PET-OMAD-S (machine-learned potential) predicts that ordered Si0.5Ge0.5 in #166 has an atomic volume of 21.2 Å^3/atom.